{"compound": "dissociative electron attachment to gas-phase CF3COF yielding F⁻ and CF3CO", "system": "parent molecule: trifluoroacetyl fluoride", "method": "PBE0-D3(BJ)//ωB97X-D3(BJ)", "remark": "not checked against measurements", "thermochemical threshold energy at 0 K [eV]": 1.81}
{"compound": "the gas-phase dissociative electron attachment e⁻ + SnMe2(CF3) → SnMe2 + CF3⁻", "method": "ωB97M-V//ωB97X-D3(BJ)", "remark": "not checked against measurements", "thermochemical threshold energy at 0 K [eV]": -0.06}
{"compound": "the gas-phase dissociative ionization e⁻ + ZnH(OtBu) → Zn(OtBu)⁺ + H + 2 e⁻", "method": "CCSD(T)//ωB97X-D3(BJ)", "remark": "not checked against measurements", "thermochemical threshold energy at 0 K [eV]": 11.41}
{"compound": "dissociative electron capture by gaseous NiI2 to give NiI⁻ and atomic iodine", "method": "B2GP-PLYP-D3(BJ)//ωB97X-D3(BJ)", "remark": "not checked against measurements; a ground state's spin is unsure; an electronic state is unsure", "thermochemical threshold energy at 0 K [eV]": 1.37}
{"compound": "gas-phase ion-pair formation e⁻ + GaMe(NHtBu) → Ga(NHtBu)⁺ + CH3⁻ + e⁻", "method": "r²SCAN-D4//ωB97X-D3(BJ)", "remark": "not checked against measurements", "thermochemical threshold energy at 0 K [eV]": 8.83}
{"compound": "gas-phase dissociative ionization e⁻ + SnPhCl3 → SnCl3⁺ + Ph + 2 e⁻", "method": "B2GP-PLYP-D3(BJ)//ωB97X-D3(BJ)", "remark": "not checked against measurements", "thermochemical threshold energy at 0 K [eV]": 12.05}
{"compound": "dissociative electron ionisation of an isolated SiF(OH)2 molecule giving neutral Si(OH)2, F⁺ and 2 outgoing electrons", "method": "B2GP-PLYP-D3(BJ)//ωB97X-D3(BJ)", "remark": "not checked against measurements", "thermochemical threshold energy at 0 K [eV]": 21.93}
{"compound": "gas-phase dissociative electron attachment e⁻ + Al(allyl)Me2 → AlMe2 + allyl⁻", "method": "ωB97M-V//ωB97X-D3(BJ)", "remark": "not checked against measurements", "thermochemical threshold energy at 0 K [eV]": 2.55}
{"compound": "the gas-phase dissociative ionization e⁻ + SiH(NHMe) → SiH + NHMe⁺ (rearranged) + 2 e⁻", "method": "B2GP-PLYP-D3(BJ)//ωB97X-D3(BJ)", "remark": "not checked against measurements", "thermochemical threshold energy at 0 K [eV]": 10.24}
{"compound": "gas-phase ion-pair formation e⁻ + Nb(NMe2)3 → Nb(NMe2)2⁺ + NMe2⁻ + e⁻", "method": "ωB97M-V//ωB97X-D3(BJ)", "remark": "not checked against measurements", "thermochemical threshold energy at 0 K [eV]": 8.55}
{"compound": "dissociative electron attachment to gas-phase GaCl2(AsH3) yielding Cl⁻ and GaCl(AsH3)", "method": "PBE0-D3(BJ)//ωB97X-D3(BJ)", "remark": "not checked against measurements", "thermochemical threshold energy at 0 K [eV]": -1.16}
{"compound": "the gas-phase dissociative ionization e⁻ + SiH3(NEt2) → SiH2(NEt2)⁺ + H + 2 e⁻", "method": "r²SCAN-D4//ωB97X-D3(BJ)", "remark": "not checked against measurements", "thermochemical threshold energy at 0 K [eV]": 9.80}
{"compound": "ionizing electron–Ga(CF3)3 collision in the gas phase that yields the Ga(CF3)2 cation, a neutral CF3 fragment and 2 free electrons", "method": "B2GP-PLYP-D3(BJ)//ωB97X-D3(BJ)", "remark": "not checked against measurements", "thermochemical threshold energy at 0 K [eV]": 10.87}
{"compound": "dissociative electron ionisation of an isolated MoF5Cl molecule giving neutral MoF4Cl, F⁺ and 2 outgoing electrons", "method": "ωB97M-V//ωB97X-D3(BJ)", "remark": "not checked against measurements", "thermochemical threshold energy at 0 K [eV]": 20.63}
{"compound": "the gas-phase dissociative ionization e⁻ + SiCl2(NH2) → SiCl2 + NH2⁺ + 2 e⁻", "method": "CCSD(T)//ωB97X-D3(BJ)", "remark": "not checked against measurements", "thermochemical threshold energy at 0 K [eV]": 13.84}
{"compound": "dissociative electron capture by gaseous SO(OH) to give S(OH)⁻ and atomic oxygen", "method": "PBE0-D3(BJ)//ωB97X-D3(BJ)", "remark": "not checked against measurements", "thermochemical threshold energy at 0 K [eV]": 3.49}